VASP (PBEsol) predicts that gallium-doped germanium grown at 750 °C with a dopant concentration of 10^17.9 cm⁻³ (remark: in holes, at the solubility limit) has a log₁₀ of the upper limit on doping in cm⁻³ of 20.87.
HSE (33% exact exchange) defect energies in mass action predicts that GaAs grown in a hydrogen ambient (10^−1 bar, 650 °C, anion share 0.4) with Be at a doping level of 10^17 cm⁻³ and given a post-growth anneal at 550 °C (remark: in holes, at the solubility limit) has a log₁₀ of the upper limit on doping in cm⁻³ of 19.38.